bcc W Σ9(114)[1-10] symmetric tilt grain boundary containing interstitial O, O boundary coverage Γ = 1/(0.21 nm²), extension normal to the boundary at 0 K with the in-plane lattice clamped, bicrystal with 34 sites, least width 4.5 Å and 13 Å between adjacent boundaries, its length with clean boundaries defining zero strain by DFT-r2SCAN (remark: not fully relaxed) -> distance from the center of the largest void to the nearest nucleus at 15% strain 2.7 angstrom, largest lateral slip between neighbouring atoms (at 15% strain) 2.1 Å
interstitial H at the Σ9 (114)[1-10] symmetric tilt grain boundary in bcc Mo, one H atom per 0.21 nm² of boundary, pulled along its normal at 0 K with the lateral lattice held, 36-site bicrystal 4.5 Å across at its narrowest with boundaries 14 Å apart, strain counted from the clean bicrystal's length by DFT-r2SCAN (remark: not fully relaxed) -> distance from the center of the largest void to the nearest nucleus at 15% strain 2.7 angstrom, largest lateral slip between neighbouring atoms (at 15% strain) 0.6 Å